Simulation summary

| compound | system | method | remark | adsorption energy prior to reaction, negative for binding [eV] | energy change on going from the separated reactants to the product [eV] | E(product, best site found) − E(separated reactants) [eV] |
|---|---|---|---|---|---|---|
| bare Ge(001)-2×1 surface | reaction Ga(C2H5)3(g) → Ga(C2H5)2* + C2H5* (dissociative adsorption; the two halves go to the two atoms of one dimer) at whichever two nearby dimer atoms give the lowest path (bare Ge and bare Ge), 2.56 nm² surface cell | RPBE//r²SCAN+rVV10 | not checked against measurements | 0.12 | -1.03 | -0.82 |